{"formula": "bare Mo(110)", "case": "surface Mo atom (bonded to 10 Mo, and to F of the adsorbate; level with the adsorbate-free surface's top heavy atom; one of 8 alike) beside the adsorbed product of the step WF5* → WF4* + F* (earlier: WF6 dissociates at its bond to F), coverage 0.89 per nm²", "xc": "r2SCAN on r2SCAN+rVV10 geometries", "remark": "the product may have lower forms", "Bader charge of Mo (ground state) [e]": 0.25, "Bader charge of Mo (with the core hole, counting its charge) [e]": -0.17, "range of the initial-state Mo 3d5/2 shifts over the like atoms (highest less lowest) [eV]": 0.18}
{"formula": "monoclinic zirconia", "case": "osmium at the zirconium position (Os(Zr)), net magnetization 2 μB (q = +2), 3 μB (q = +1)", "xc": "DD-r2SCAN", "remark": "a lower electronic state was found; the carrier changes its orbital on the way; from an extrapolated curve; such barriers missed their lab check, and real ones can be far lower", "classical capture barrier from the configuration-coordinate curves (electron capture at charge +2) [eV]": 2.00}
{"formula": "amorphous InZnO_x (In/Zn = 1/3)", "case": "O atom (bonded to 1 In and 3 Zn; 3.15 Å from the defect) at interstitial H (charge -1; as H on metal; nearest metals Zn at 1.7 Å, Zn at 1.7 Å, In at 2.6 Å, Zn at 2.8 Å and Zn at 3.0 Å)", "xc": "r2SCAN meta-GGA", "remark": "not checked against measurements; a learned potential made the glass; usually not the lowest form at this charge; includes a lasting rearrangement of the glass; without the cell's charged background, about 0.2 eV higher per unit of positive charge; with the core hole its sign may differ", "initial-state O 1s binding-energy shift (relative to its element's mean in the defect-free film) [eV]": -0.49, "initial-state O 1s binding-energy shift (relative to the same atom without the defect) [eV]": -0.06}
{"formula": "Gd-doped rutile TiO2 with 2 Gd replacing Ti and 1 O vacancy per 12 formula units", "case": "space group P1, lowest-energy configuration sampled, fully relaxed at zero pressure, a ≤ b in the parent rutile frame", "xc": "PBEsol on r2SCAN+rVV10 geometries", "remark": "not checked against measurements; the rutile cell is partly reconstructed; the rutile cell can't hold a distortion that may lower it", "mean Born effective charge of O along a [e]": -2.68, "mean Born effective charge of O along b [e]": -2.67, "mean Born effective charge of O along c [e]": -3.10}